crystal & symmetry & system & theory & remark & result \\
\hline
the gas-phase dissociative electron attachment e⁻ + GeHEt3 → GeEt3⁻ + H & - & - & B2GP-PLYP-D3(BJ)//ωB97X-D3(BJ) & not checked against measurements & thermochemical threshold energy at 0 K 2.30 eV \\
polar orthorhombic (Pca21) HfO2 with Si on 6.25% of the cation sites & - & (001) film at -2% biaxial strain, one quasi-random Hf30Si2O64 cell, uniform polarization reversal through the tetragonal structure & DFT (r2SCAN) & not checked against measurements; the tetragonal structure is distorted & switching barrier 56.6 meV per formula unit; energy of the reversed state relative to the start, with the dopants left in place 11.4 meV per formula unit; spontaneous polarization (half the charge switched along c) 50.0 μC/cm² \\
B3 aluminium phosphide & - & boron on the aluminum site (B$_{Al}$), zero net charge & DFT (r2SCAN) & - & on-site force constant of B (in any direction) 10.7 eV/Å² \\
InAl7N8 & Cm & Ni on In's site, an ordered alloy & DFT (r2SCAN) & - & distance from the Ni atom to its nearest neighbour, N (charge -1) 1.99 Å; displacement of the Ni atom from the lattice site (charge -1) 0.05 Å \\
one Mo atom on free-standing monolayer 1H-WS2 with a vacancy of one W and three of its S neighbours (cut from the upper face) & - & - & HSE06+rVV10 on r2SCAN+rVV10 geometries & not checked against measurements; the top is a crossing of two electronic states; assumes that the spin changes freely; leaving the opening costs more & barrier to pass through the sheet from where it lands (from above) 0.21 eV; barrier to pass through the sheet from where it lands (from below) 0.82 eV; barrier to pass through the sheet from its deepest site 0.85 eV \\
Ta_Si in CoSi$_{2}$(111) (Si termination, depth 6.1 Å) & - & - & BEEF-vdW on rescaled rev-vdW-DF2 geometries & the same calculation in rev-vdW-DF2 missed its lab check on pure metals; the thin clean slab is slightly more stable with its upper planes slid & substitution energy (Ta taken from solid Ta, Si returned to solid Si) 0.57 eV \\
α-Al2O3 & R-3c & C migration by the interstitial mechanism, path: the lowest for long-range travel, charge -2 & hybrid DFT (HSE06) & not checked against measurements & lowest principal value of the saddle's elastic dipole less the ground state's orientation average (positive if it expands the crystal) -9.1 eV; middle principal value of the saddle's elastic dipole less the ground state's orientation average (positive if it expands the crystal) 7.0 eV; highest principal value of the saddle's elastic dipole less the ground state's orientation average (positive if it expands the crystal) 17.7 eV \\
dititanium nitride & P4$_{2}$/mnm & copper diffusion via vacancies, substituting for Ti, as a complex with a vacant Ti site & optB86b-vdW on r2SCAN geometries & not checked against measurements & solute-vacancy binding energy (positive if they attract) 0.40 eV \\
diamond cubic Si & Fd-3m & As on Si's site next to a vacancy of Si, in the lowest form on its migration path & DFT (PBEsol) & the same calculation in r2SCAN missed its lab check & relaxation volume (charge -1, Fermi level at the valence band top) -19.2 Å³; relaxation volume (charge -1, Fermi level at the conduction band bottom) -16.2 Å³ \\
InGaZnO4 (R3m) with Zr on 11.1% of the Ga sites (1.4×10²¹ cm⁻³) & - & crystal with Ga and Zn in separate layers, periodic array of neutral dopants, at the undoped r2SCAN lattice, no spin-orbit coupling & DFT (r2SCAN) & not checked against measurements & shift of the valence band edge on doping (aligned at the host's cores) -0.054 eV; spectral weight kept by the valence band edge 96 %; share of the valence band edge on Zr 0.2 %; shift of the conduction band edge on doping (aligned at the host's cores) 0.060 eV; spectral weight kept by the conduction band edge 96 %; share of the conduction band edge on Zr 0.9 % \\
PdBi & P63/mmc & r2SCAN structure & DFT (r2SCAN) & - & product ρλ of resistivity and mean free path (constant mean free path, along a) 9.88 ×10⁻¹⁶ Ω m²; product ρλ of resistivity and mean free path (constant mean free path, along c) 11.9 ×10⁻¹⁶ Ω m²; product ρλ of resistivity and mean free path (constant mean free path, from the conductivity's mean over directions) 10.5 ×10⁻¹⁶ Ω m² \\
CHC* on NiSi(010) (Ni/Si termination, cell with b < a < c) & - & - & r2SCAN+rVV10//rev-vdW-DF2 & the same calculation in rev-vdW-DF2 missed its lab check & formation energy (against CH4(g) and H2(g)) 3.03 eV \\
an extra Mg atom in densified amorphous SiO2 & - & mean over cells' lowest sites & r2SCAN+rVV10 on r2SCAN geometries & not checked against measurements; the glass is a bond-switching model & transition level above valence band (+2/0) 3.65 eV \\
initially clean, siloxane-terminated α-quartz SiO$_{2}$(0001) surface after adsorption of 4.9 HBr molecules per nm² & - & surface unit cell of 1.44 nm² & r2SCAN+rVV10 & a rebuilt layer, which a real surface needn't reach; from a provisional projection & mean H-O ICOHP (added H bonded to 1 O) -9.03 eV; mean H-O bond order ICOBI (added H bonded to 1 O) 0.75 \\
Sb_4 cluster supported on a WS$_{2}$ monolayer & - & most stable structure located, not reacted with the substrate & rev-vdW-DF2 & the same calculation in r2SCAN+rVV10 missed its lab check & binding energy per atom against isolated adatoms (positive if bound) 2.28 eV; energy to detach one atom as an isolated adatom 3.67 eV; binding energy per atom against free atoms (positive if bound) 2.57 eV; energy to split into adsorbed clusters of 2 and 2 atoms 2.93 eV \\
conversion of NH$_{3}$ + Sn(OH)$_{3}$(OSn(OH)$_{3}$) to Sn(OH)$_{3}$(NH$_{2}$) + Sn(OH)$_{4}$ in water & - & 1 mol dm⁻³ in pure water, undissociated forms, no explicit solvent & DLPNO-CCSD(T)/CBS//B3LYP-D4 plus ωB97M-V/SMD solvation & checked against only a few measurements & Gibbs energy of reaction at 25 °C 12.1 kJ/mol \\